We ran r2SCAN on monoclinic Cu3In3Ta2S8 (C2) and found that its d_NN(Ta–S) is 2.28 angstrom, its d_NN(Cu–S) is 2.32 angstrom and its d_NN(In–S) is 2.98 angstrom.
We ran r2SCAN+rVV10 on monoclinic MnC6O2N6H8 (C2/m) and found that its d_NN(O–H) is 0.98 angstrom, its d_NN(C–H) is 1.09 angstrom, its d_NN(C–N) is 1.17 angstrom and its d_NN(Mn–O) is 2.16 angstrom.
When hexagonal YIr2Al3 (P6/mmm) is calculated with r2SCAN, the d_NN(Ir–Al) is 2.56 angstrom and the d_NN(Y–Ir) is 3.11 angstrom.
When cubic K2CdNiF6 (Fm-3m) is calculated with r2SCAN+U, the d_NN(Ni–F) is 2.00 angstrom, the d_NN(Cd–F) is 2.19 angstrom and the d_NN(K–F) is 2.97 angstrom.
When monoclinic NaTeO2Br (P21/m) is calculated with r2SCAN, the d_NN(Te–O) is 1.82 angstrom, the d_NN(Na–O) is 2.40 angstrom and the d_NN(Na–Br) is 2.96 angstrom.
When rhombohedral Tl2AgCo3F12 (R-3m) is calculated with r2SCAN+U, the d_NN(Co–F) is 1.84 angstrom, the d_NN(Ag–F) is 2.51 angstrom and the d_NN(Tl–F) is 2.69 angstrom.
When cubic V6FeCo (Pm-3) is calculated with r2SCAN, the smallest vanadium–vanadium separation d_min is 2.31 angstrom, the d_NN(V–Co) is 2.59 angstrom and the d_NN(V–Fe) is 2.59 angstrom.
We ran r2SCAN on tetragonal FrZnF4 (I4/mcm) and found that its d_NN(Zn–F) is 1.83 angstrom and its d_NN(Fr–F) is 3.13 angstrom.
When trigonal Sc3PoI7 (P3m1) is calculated with r2SCAN+rVV10, the d_NN(Sc–I) is 2.89 angstrom and the d_NN(Sc–Po) is 2.92 angstrom.
We ran r2SCAN on trigonal Y2MgAu3 (P-3m1) and found that its d_NN(Mg–Au) is 2.88 angstrom and its d_NN(Y–Au) is 2.98 angstrom.
When tetragonal RaCrS2 (P4/nmm) is calculated with r2SCAN+rVV10, the d_NN(Cr–S) is 2.43 angstrom and the d_NN(Ra–S) is 3.20 angstrom.
When La2IrZn3Ge4 (P-4m2) is calculated with r2SCAN, the d_NN(Zn–Ge) is 2.48 angstrom, the d_NN(Ir–Ge) is 2.53 angstrom and the d_NN(La–Ge) is 3.31 angstrom.
When tetragonal Y2RhIn8 (P4/mmm) is calculated with r2SCAN, the d_NN(Rh–In) is 2.74 angstrom, the smallest indium–indium separation d_min is 2.96 angstrom and the d_NN(Y–In) is 3.23 angstrom.
We ran r2SCAN+rVV10 on triclinic CuC10N2H8Cl4 (P-1) and found that its d_NN(H–C) is 1.08 angstrom, its d_NN(N–C) is 1.34 angstrom, its smallest carbon–carbon separation d_min is 1.38 angstrom, its d_NN(C–Cl) is 1.73 angstrom, its d_NN(N–Cu) is 2.00 angstrom and its d_NN(Cu–Cl) is 2.30 angstrom.
When V2MoPt (P4/mmm) is calculated with r2SCAN, the d_NN(V–Mo) is 2.61 angstrom and the d_NN(V–Pt) is 2.70 angstrom.
We ran r2SCAN on MoCr3Rh4 (I4/mmm) and found that its d_NN(Cr–Rh) is 2.67 angstrom and its d_NN(Mo–Rh) is 2.67 angstrom.
We ran r2SCAN+rVV10 on monoclinic Sn4TeSe3 (Pm) and found that its d_NN(Sn–Se) is 2.85 angstrom and its d_NN(Sn–Te) is 3.05 angstrom.
We ran r2SCAN on monoclinic LaAgGa (C2/m) and found that its smallest gallium–gallium separation d_min is 2.51 angstrom, its d_NN(Ag–Ga) is 2.70 angstrom and its d_NN(La–Ag) is 3.19 angstrom.
When tetragonal SrRh2Zn2B (P4/mmm) is calculated with r2SCAN, the d_NN(Rh–B) is 2.07 angstrom, the d_NN(Rh–Zn) is 2.59 angstrom and the d_NN(Sr–B) is 2.89 angstrom.
We ran r2SCAN+rVV10 on orthorhombic Re3Te8Cl3 (P21212) and found that its d_NN(Te–Cl) is 2.41 angstrom, its d_NN(Re–Te) is 2.66 angstrom, its smallest rhenium–rhenium separation d_min is 2.67 angstrom and its smallest tellurium–tellurium separation d_min is 2.77 angstrom.
When trigonal CoSbAsO6 (P-31c) is calculated with r2SCAN+U, the d_NN(As–O) is 1.84 angstrom, the d_NN(Sb–O) is 1.98 angstrom and the d_NN(Co–O) is 2.16 angstrom.
We ran r2SCAN on orthorhombic ScZrAl2 (Cmmm) and found that its d_NN(Sc–Al) is 3.00 angstrom and its d_NN(Zr–Al) is 3.00 angstrom.
We ran r2SCAN on Na2SeF6 (P-31m) and found that its d_NN(Se–F) is 1.95 angstrom and its d_NN(Na–F) is 2.29 angstrom.
When tetragonal WPt9Al2 (P4/mmm) is calculated with r2SCAN, the d_NN(Pt–Al) is 2.69 angstrom, the smallest platinum–platinum separation d_min is 2.75 angstrom and the d_NN(W–Pt) is 2.75 angstrom.
We ran r2SCAN on tetragonal Li2Ag2Au2InAl (P-4m2) and found that its d_NN(Au–Al) is 2.67 angstrom, its d_NN(Li–Au) is 2.67 angstrom, its d_NN(Li–Ag) is 2.70 angstrom and its d_NN(Ag–In) is 2.86 angstrom.
We ran r2SCAN+rVV10 on monoclinic Ca3Y4Te8 (C2/m) and found that its d_NN(Y–Te) is 3.06 angstrom and its d_NN(Ca–Te) is 3.09 angstrom.
We ran r2SCAN+rVV10 on monoclinic Ba2NpSnS6 (P21/c) and found that its d_NN(Sn–S) is 2.55 angstrom, its d_NN(Np–S) is 2.65 angstrom and its d_NN(Ba–S) is 3.15 angstrom.
We ran r2SCAN on Rb2KTbF6 (P21/c) and found that its d_NN(Tb–F) is 2.19 angstrom, its d_NN(K–F) is 2.59 angstrom and its d_NN(Rb–F) is 2.79 angstrom.
We ran r2SCAN on trigonal Cs3NaW2O8 (P-3m1) and found that its d_NN(W–O) is 1.77 angstrom, its d_NN(Na–O) is 2.53 angstrom and its d_NN(Cs–O) is 2.90 angstrom.
When monoclinic Mg3Zn2Ga4 (C2/m) is calculated with r2SCAN, the d_NN(Zn–Ga) is 2.48 angstrom, the d_NN(Mg–Ga) is 2.85 angstrom and the d_NN(Mg–Zn) is 2.89 angstrom.
We ran r2SCAN+rVV10 on monoclinic Sb4O5Cl2 (P21/c) and found that its d_NN(Sb–O) is 1.91 angstrom and its d_NN(Sb–Cl) is 2.85 angstrom.
We ran r2SCAN on rhombohedral GaMo4Se8 (R3m) and found that its d_NN(Ga–Se) is 2.42 angstrom and its d_NN(Mo–Se) is 2.45 angstrom.